Calculated properties

According to r2SCAN+rVV10, Bi8CuPt3 (space group R-3) has a hyperbolic window width ΔE of 0.00 eV, a CIELAB chroma of 2, a lightness in CIE L*a*b* colour space of 85, a CIELAB a* of -2, a b* of 1 and a lowest plasma energy ħω_p over all polarisations of 3.67 eV. According to HSE06 hybrid DFT, GaBe2LiS4 (space group I-4) has a calculated bandgap of 4.11 eV. At the r2SCAN meta-GGA level, Si2B3O4N3 (space group Cmm2) (non-spin-polarized) shows an average volume per atom of 14.1 Å³ per atom. According to anisotropic Eliashberg theory in PBEsol, calcium-intercalated graphite (CaC6) has a critical temperature within the anisotropic Migdal–Eliashberg formalism of 11.7 K. Experiment gives it a superconducting temperature of 12 K (graphite intercalation compound).